Simulation summary

1. scandium gallium aluminum nitride (ScGaAl$_{2}$N$_{4}$) (P$\bar{4}$2m, No. 111): SCAN+rVV10 formation energy from the elements -1.43 eV per atom
2. Gd2In (P63/mmc): hybrid DFT (HSE06) (remark: doubtful: it includes the strain energy of another functional's geometry) formation energy from the elements -0.42 eV per atom
3. barium magnesium sulfide (BaMg$_{3}$S$_{4}$) (P6$_{3}$/mmc, No. 194), at the lattice parameters of BaMg$_{3}$Se$_{4}$: DFT (r2SCAN) (remark: without LO-TO splitting) highest Γ-point phonon frequency 321 cm-1
4. CSi3 (P-3m1): DFT-PBEsol (remark: without LO-TO splitting) highest Γ-point phonon frequency 734 cm-1
5. rubidium tellurite (P321, No. 150): hybrid DFT (HSE06) theoretical E$_{g}$^dir 4.971 eV
6. Ti$_{4}$B$_{3}$C (Cm, No. 8): DFT (r2SCAN) average distance between B and its 2 nearest neighbours 1.784 Å, average distance between C and its 2 nearest neighbours 1.736 Å
7. strontium scandium oxide (Sr$_{3}$Sc$_{2}$O$_{7}$) (I4/mmm, No. 139): DFT (LDA) near-Fermi-level density of states (DOS, window half-width ≈ 0.4 eV) 0.851 states/eV per atom
8. chalcopyrite silver aluminium sulfide (I$\bar{4}$2d, No. 122): r2SCANh theoretical E$_{gap}$ 3.17 eV [measured: band gap = 3.13 eV (chalcopyrite)]
9. Mg-In-Zr-Cu compound MgInZr$_{8}$Cu$_{2}$ (I4/mmm, No. 139): DFT-PBEsol formation energy from the elements -0.15 eV per atom
10. La-Cd-Al compound LaCd$_{3}$Al$_{2}$ (P6/mmm, No. 191): HSE12s+SOC volume per atom 23.1 Å3/atom
11. yttrium scandium indium nitride (YSc$_{3}$In$_{2}$N$_{6}$) (P3m1, No. 156), +4.5% (10$\bar{1}$0) biaxial strain: PET-OMat-S (machine-learned potential) (remark: without LO-TO splitting) highest Γ-point phonon frequency 568 cm-1
12. Ba$_{4}$Ge$_{3}$O$_{10}$ (I4/mmm, No. 139): DFT-PBEsol formation energy from the elements -2.32 eV per atom
13. Ca-Ag-Sn compound Ca$_{3}$AgSn$_{2}$ (P4/mmm, No. 123): hybrid DFT (HSE06) formation energy from the elements -0.52 eV per atom
14. MgCdPb2Sb4 (I-4): SevenNet-l3i5 (machine-learned potential) G$_{VRH}$ 6.69 GPa, Hill-averaged Young's modulus 18.67 GPa, stiffness matrix element C11 36.10 GPa, stiffness matrix element C12 25.36 GPa, stiffness matrix element C13 26.52 GPa, stiffness matrix element C33 39.15 GPa
15. In$_{4}$PAs$_{2}$Sb (R3m, No. 160): PET-OMat-S (machine-learned potential) K$_{0}$ 45 GPa
16. cadmium mercury sulfide (CdHgS$_{2}$) (C2, No. 5), -1.2% (010) biaxial strain: DFT (r2SCAN) (remark: doubtful) mean high-frequency relative permittivity 7.847, direction-averaged n(0) 2.801